Computed values

According to PBEsol on HSE06 geometries, an Al atom occupying a Si lattice site complexed with a F interstitial in α-quartz SiO2 (charge -1, spin 1/2, about C1 symmetry, nucleus: F with 1 Si at 1.75 Å and 1 O at 1.99 Å, part of the defect, 1.99 Å from the atom with the most spin) has a local spin population from Voronoi analysis of 0.277 electrons.
At the r2SCAN+rVV10 level, the reaction AcOH → OAc* + H* (by O-H scission; AcOH = acetic acid) on amorphous MoO3 with 4.1 OH/nm² (model of the native oxide on Mo) (1.46 nm² surface unit cell) (remark: one patch of a glass that a learned potential made) shows a transition-state Bader charge of the reacting Mo atom of 2.78 e and a transition-state Bader charge of the reacting H atom of 0.65 e.
According to PBE0-D3(BJ), gaseous [GeEt2]2 has a magnitude of the dipole moment of 0.01 D, an energy of the highest occupied molecular orbital of -5.14 eV, a calculated ε_LUMO − ε_HOMO of 3.63 eV, a zero-point vibrational energy of 688.4 kJ/mol, a S° at T = 298 K of 552 J/(mol K) and a harmonic IR peak position of the most intense band of 3036 cm^-1.
At the LAK on r2SCAN geometries level, a Ga atom (bonded to 4 O at 1.80 to 1.93 Å) in amorphous InGaZnO4 of low density (5.53 g/cm³) (defect-free, quenched sample 4) (remark: such values missed their lab check; a learned potential made the glass) shows a ⁷¹Ga NMR quadrupolar coupling parameter C_Q of 17.7 MHz.